Calculated properties

When atomic Cl on the GaN(0001) surface with its top Ga atoms 75% NH2-capped and 25% NH3-capped (coverage 0.95 per nm²) is calculated with r2SCAN+rVV10 (remark: the slab has an unscreened polarization field), the deformation energy of the surface is 0.39 eV, the interaction energy of the deformed adsorbate and surface is -1.72 eV, the nonlocal dispersion term of the adsorption energy is -0.12 eV, the zero-point energy change on adsorption is 0.02 eV and the highest harmonic wavenumber of the adsorbate is 173 cm-1.

When an In atom (bonded to 4 O; 2.68 Å from the defect) at an O vacancy holding two H (charge +2; as one H on metal and a hydroxyl; the missing O was bonded to 2 Ga and 1 Zn; nearest metals Ga at 1.9 Å, Ga at 1.9 Å, Zn at 2.6 Å, In at 3.6 Å and Ga at 3.8 Å) in InGaZnO4 (amorphous, low density, 5.24 g/cm³) is calculated with HSE06 on r2SCAN geometries (remark: such values missed their lab check, which had only other elements; a learned potential made the glass), the quadrupole coupling C_Q of ¹¹⁵In is 243 MHz.

We ran PBEsol on Nb3S4 in P63/m, No. 176 (r2SCAN structure) and found that its mean Fermi velocity is 2.30 ×10⁵ m/s.

We ran rev-vdW-DF2 on the elementary step CH3C(CH3)NC(CH3)N* → CH3C(CH3)N* + CH3CN* on CoSi(100) with mixed Co/Si termination (remark: this method missed its lab check) and found that its activation barrier from the adsorbed reactant is 0.59 eV.

When gaseous ReOCl2⁻ (singlet, anion of: dichlorooxorhenium) is calculated with ωB97X-D3(BJ), the zero-point energy is 0.132 eV.

We ran optB88-vdW//r2SCAN+rVV10 on the reaction HfCp(NMe2)3 → Hf(C5H5)(NMe2)2* + NMe2* (HfCp(NMe2)3 = (cyclopentadienyl)tris(dimethylamido)hafnium) on amorphous TiO2 with 4.1×10¹⁴ OH/cm² (1.46 nm² cell) (remark: r2SCAN+rVV10 missed its lab check on barriers; a higher saddle may lie on the way; one patch of a glass that a learned potential made; the adsorbed molecule has a nearly broken bond) and found that its activation barrier (from the adsorbed state) is 0.07 eV.

We ran PBEsol ΔSCF on r2SCAN+rVV10 geometries on a Cl atom (bonded to 3 Ru of the surface; one of 2 alike) of reacted GeCl4 (split into Cl2Ge (on O and Ru) and 2 × Cl (on Ru)) on Ru(0001) with a quarter monolayer of atomic oxygen adsorbed at hcp hollows in a (2×2) arrangement (coverage 0.99 per nm²) (remark: not checked against measurements; other products may be lower) and found that its core-level Cl 2p3/2 binding-energy shift (relative to Cl bonded to Ge in gaseous GeCl4, after adding the adsorbate-free surface's work function) is -2.61 eV.

When the product complex of the gas-phase oxygen transfer RuOF4 + CO → RuF4 + CO2 (singlet) is calculated with ωB97X-D3(BJ), the entropy at 298 K and 1 bar relative to the separated reactants is -107.7 J/(mol K), the O-O distance (additional bond between the two reactants) is 2.32 Å, the O-O Mayer bond order (additional bond between the two reactants) is 0.22 and the total Hirshfeld charge on the first reactant's atoms is -0.28 e.

When cuprostibite (dicopper antimonide) (r2SCAN structure) is calculated with HSE06, the product ρλ of resistivity and mean free path (constant mean free path, along a) is 10.7 ×10⁻¹⁶ Ω m², the product ρλ of resistivity and mean free path (constant mean free path, along c) is 15.0 ×10⁻¹⁶ Ω m² and the product ρλ of resistivity and mean free path (constant mean free path, from the conductivity's mean over directions) is 11.8 ×10⁻¹⁶ Ω m².

When the vaporization of solid Mn2(CO)10 to Mn2(CO)10(g) (molecular crystal, space group C2/c, 2 formula units per primitive cell) is calculated with r2SCAN+rVV10//rev-vdW-DF2 (remark: the same calculation in rev-vdW-DF2 missed its lab check on differences between like compounds), the static sublimation energy (no vibrations) is 98.5 kJ/mol and the sublimation enthalpy at 298 K is 93.7 kJ/mol.

We ran transition-state theory on rev-vdW-DF2//r2SCAN+rVV10 on pentakis(dimethylamido)tantalum adsorbed on a full inhibitor layer of bis(dimethylamino)dimethylsilane (bound by SiMe2(NMe2)2 + H* → SiC4H12N* + C2H7N; 2.1 per nm²), less one molecule per cell, on amorphous SiO2 with 4.1 OH per nm² (1.45 nm² cell) (remark: not checked against measurements; one patch of a glass that a learned potential made; the reference layer relaxed to a lower form; the slab has a lower form; with estimated vibrations) and found that its log10 of the rate constant of molecular desorption in s⁻¹ (150 °C) is 11.6.

When the gas-phase protolysis Ir(acac)(cod) + HI → Ir(cod)I + Hacac (Hacac: acetylacetone (enol), acac: acetylacetonate, cod: 1,5-cyclooctadiene) is calculated with transition-state theory with Eckart tunneling on PW6B95-D3(BJ)//ωB97X-D3(BJ) (remark: the same calculation in ωB97M-V missed its lab check on rates), the log10 of the rate constant in cm³ molecule⁻¹ s⁻¹ (100 °C, high-pressure limit) is -17.4, the log10 of the rate constant in cm³ molecule⁻¹ s⁻¹ (200 °C, high-pressure limit) is -16.6, the log10 of the rate constant in cm³ molecule⁻¹ s⁻¹ (300 °C, high-pressure limit) is -16.1 and the log10 of the rate constant in cm³ molecule⁻¹ s⁻¹ (400 °C, high-pressure limit) is -15.7.

We ran scalar-relativistic CCSD(T) on a free pair of neutral krypton and iodine atoms (lowest electronic state found, relative to the separate atoms) (remark: not checked against measurements) and found that its interaction energy (1.5 Å apart) is 41.18 eV, its interaction energy (1.6 Å apart) is 29.40 eV, its interaction energy (1.8 Å apart) is 15.57 eV, its interaction energy (2 Å apart) is 8.259 eV, its interaction energy (2.2 Å apart) is 4.301 eV and its interaction energy (2.4 Å apart) is 2.200 eV.

When the surface reaction MoOI_ads → MoO_ads + I_ads on single-crystal Mo(321) is calculated with rev-vdW-DF2 (remark: this method puts whole depositions too far uphill), the reaction energy (each species adsorbed separately) is -0.04 eV.

When the abstraction reaction SiH3N(CH3)2 + CH3 → SiH3N(CH2)(CH3) + CH4 in the gas phase is calculated with transition-state theory with Eckart tunneling on ωB97M-V//ωB97X-D3(BJ), the log10 of the rate constant in cm³ molecule⁻¹ s⁻¹ (100 °C, high-pressure limit) is -17.6, the log10 of the rate constant in cm³ molecule⁻¹ s⁻¹ (200 °C, high-pressure limit) is -16.7, the log10 of the rate constant in cm³ molecule⁻¹ s⁻¹ (300 °C, high-pressure limit) is -16.0 and the log10 of the rate constant in cm³ molecule⁻¹ s⁻¹ (400 °C, high-pressure limit) is -15.5.

We ran r2SCAN-D4//ωB97X-D3(BJ) on the reaction PFBr2(g) → PBr2(g) + F(g) (remark: not checked against measurements) and found that its bond dissociation energy at 0 K is 4.80 eV.

We ran transition-state theory on optB88-vdW//r2SCAN+rVV10 on the reaction Ru(dmbd)(CO)3 → Ru(dmbd)(CO)2* + CO* (Ru(dmbd)(CO)3 = tricarbonyl(2,3-dimethylbutadiene)ruthenium) at a full inhibitor layer of ethanol (bound by EtOH → C2H5O* + ½ H2; 4.7 per nm²) on bare Cu(111) (1.48 nm² cell, gas at 10 Pa) (remark: not checked against measurements; from a constrained structure, not a true saddle; the inhibitors move aside, over an unknown barrier; the product can fall back, so it assumes a further step that takes 1 s; with estimated vibrations) and found that its log10 of the net rate per site in s⁻¹, ignoring competing reactions (150 °C) is -25.2, its log10 of the net rate per site in s⁻¹, ignoring competing reactions (250 °C) is -23.6 and its log10 of the net rate per site in s⁻¹, ignoring competing reactions (350 °C) is -22.4.

When the (111) surface of Al in Fm-3m (unreconstructed) is calculated with RPBE on rescaled PBEsol geometries (remark: not checked against measurements), the work function is 3.98 eV. In experiments on the (111) surface of Al (Fm-3m), the work function is 4.3 eV (single crystal, (111) face).

When Ag-site S at the (111) ISF in elemental silver (Ag) in Fm-3m, No. 225 is calculated with RPBE on rescaled r2SCAN geometries (VASP) (remark: not checked against measurements), the segregation energy (on the site nearest the fault plane, negative if bound) is -0.033 eV.

When an In atom (neighbours O at 2.13, 2.22, 2.25, 2.26 and 2.31 Å; H at 1.89 Å; nearest metal Zn at 3.15 Å; 1.89 Å from the defect) at interstitial H (charge -1; as H on metal; nearest metals In at 1.9 Å, In at 2.0 Å, In at 2.2 Å, Zn at 2.9 Å and In at 3.5 Å) in amorphous 5:1:6 indium-gallium-zinc oxide is calculated with r2SCAN ΔSCF (remark: not checked against measurements; a learned potential made the glass; usually not the lowest form at this charge; includes a lasting rearrangement of the glass; without the cell's charged background, about 0.2 eV higher per unit of positive charge), the core-level In 3d binding-energy shift (relative to its element's mean in the defect-free film) is 0.13 eV.

We ran r2SCAN on r2SCAN+rVV10 geometries on an O atom (bonded to C; one of 4 alike) of intact adsorbed W(CO)6 on clean Ir(111) (coverage 0.98 per nm²) (remark: at best metastable, as a reacted form is lower) and found that its Bader charge of O (ground state) is -1.13 e, its Bader charge of O (with the core hole, counting its charge) is -0.72 e, its adsorbate's gain of Bader electrons with the core hole (which overstates the charge transfer) is 0.79 and its range of the initial-state O 1s shifts over the like atoms (highest less lowest) is 0.16 eV.

When a surface N atom (bonded to 2 H and Al, and to Al of the adsorbate; donating 2 H bonds to N; level with the adsorbate-free surface's top heavy atom) beside the adsorbed product of the step N-H* + AlMe2(OiPr) → N-AlMe(OiPr)* + CH4 on (10-10) surface of AlN with one NH2 group bound to each outermost aluminum atom and one hydrogen atom to each outermost nitrogen atom (coverage 1.08 per nm²) is calculated with r2SCAN ΔSCF on r2SCAN+rVV10 geometries (remark: its lab check passed, but had no case like this; the product may have lower forms), the core-level N 1s binding energy (from the vacuum level of the adsorbate-free surface, calibrated to one measured line) is 402.67 eV, the core-level N 1s binding-energy shift (relative to the substrate's own line) is 1.81 eV, the initial-state part of the N 1s shift (relative to the substrate's own line) is 0.79 eV and the final-state (screening) part of the N 1s shift (relative to the substrate's own line) is 1.02 eV.

We ran PBEsol on the Au vacancy on Al-terminated fluorite AuAl2(111) (ideal cut, lowest-energy termination) (remark: the same calculation in r2SCAN missed its lab check on pure metals' adatoms; its lowest form is Al vacancy plus Al on Au's site; a lower path may exist; this ideal face wouldn't be stable in equilibrium) and found that its migration barrier is 1.30 eV, its activation energy of diffusion, formation plus migration (stoichiometric crystal at 300 °C) is 2.42 eV and its saddle-point energy relative to the unreconstructed defect is 0.78 eV.

When the reaction SiH2Cl2(g) → SiHCl2* + H* (dissociative adsorption) at two neighbouring rebonded atoms at a step's foot (bare Si and bare Si) on clean Si(001)-(2×1) terraces separated by rebonded SB steps (4.73 nm² cell) is calculated with transition-state theory on RPBE//r2SCAN+rVV10 (remark: r2SCAN+rVV10 missed its lab check on barriers; the steps were kept buckled, though a level form with spins is lower in some methods), the log10 of the rate of crossing the barrier in s⁻¹ (from the gas at 1 Torr, per free site, 400 °C) is -0.9, the log10 of the rate of crossing the barrier in s⁻¹ (from the gas at 1 Torr, per free site, 600 °C) is -0.3, the log10 of the rate of crossing the barrier in s⁻¹ (from the gas at 1 Torr, per free site, 800 °C) is 0.1 and the log10 of the rate of crossing the barrier in s⁻¹ (from the gas at 1 Torr, per free site, 1000 °C) is 0.4.

We ran LAK on r2SCAN geometries on the O atom (of those within 4 Å) whose 1s level changes most at an O vacancy holding one H (charge -1; with two electrons trapped on metals) in a-InGaO (In:Ga = 1:2) (remark: such values missed their lab check; a learned potential made the glass; some sites may ionize in a larger cell; most sites are probably less stable than at charge +1) and found that its size of the quadrupole coupling C_Q of ¹⁷O (mean over 5 sites) is 4.34 MHz, its size of the quadrupole coupling C_Q of ¹⁷O (lowest of 5 sites) is 2.59 MHz, its size of the quadrupole coupling C_Q of ¹⁷O (highest of 5 sites) is 5.85 MHz and its scatter (1σ) of the size of the quadrupole coupling C_Q of ¹⁷O (over 5 sites) is 1.30 MHz.

We ran B2GP-PLYP-D3(BJ)//ωB97X-D3(BJ) on the gas-phase dissociation BH2Ph → BHPh + H (remark: not checked against measurements) and found that its bond dissociation energy at 0 K is 4.44 eV.

When a silicon–oxygen divacancy in disilicon dinitride oxide (Si2N2O) in Cmc21, No. 36 (charge -1, spin 1/2, about C1 symmetry, nucleus: N with 3 Si at 1.71 to 1.76 Å, 2.66 Å from the atom with the most spin) is calculated with HSE06, the principal ¹⁴N hyperfine value (smallest in size) is 5.40 MHz, the principal ¹⁴N hyperfine value (middle in size) is 5.50 MHz, the principal ¹⁴N hyperfine value (largest in size) is 12.7 MHz and the core-polarization part of the isotropic ¹⁴N hyperfine coupling is -2.11 MHz.

We ran harmonic transition-state theory on rev-vdW-DF2 on the reaction Al(N(CH3)2)* → Al* + N(CH3)2* on Al-terminated θ-CuAl2(001) (remark: this method missed its lab check on barriers) and found that its log10 of the forward rate constant in s⁻¹ (200 °C) is 7.4, its log10 of the forward rate constant in s⁻¹ (300 °C) is 8.4, its log10 of the forward rate constant in s⁻¹ (400 °C) is 9.2 and its log10 of the backward rate constant in s⁻¹ (300 °C, per site at unit coverages) is 7.4.

When C2H6 adsorbed on Ni-terminated δ-Ni2Si(100) (axes b < a < c) is calculated with rev-vdW-DF2 (remark: this method missed its lab check on binding energies), the harmonic free energy of adsorption at 10 Pa (200 °C) is 0.65 eV, the harmonic free energy of adsorption at 10 Pa (300 °C) is 0.85 eV and the harmonic free energy of adsorption at 10 Pa (400 °C) is 1.06 eV.

We ran PBEsol on LaMg4Cu in P-62m (r2SCAN structure) and found that its mean Fermi velocity is 3.85 ×10⁵ m/s.

We ran HSE06 on r2SCAN+rVV10 geometries on Sc-alloyed AlN in the layered hexagonal phase (layers held flat, 16.7% Sc on cation sites, ordered in full columns along c) (stress-free, Al40Sc8N48 cell) (remark: not checked against measurements) and found that its energy relative to the wurtzite phase is 161.9 meV per formula unit.

We ran PBE0-D3(BJ)/SMD//B3LYP-D4 with 12 explicit outer waters on the aqueous equilibrium [Bi(H2O)8]³⁺ + C6H5O7³⁻ ⇌ [Bi(C6H5O7)(H2O)4] + 4 H2O (ligand, in any protonation state: citrate) (remark: the same calculation in ωB97M-V/SMD missed its lab check; the method's mean absolute error on like measurements is 2.2 log units) and found that its log10 of the binding constant at 25 °C is 20.6.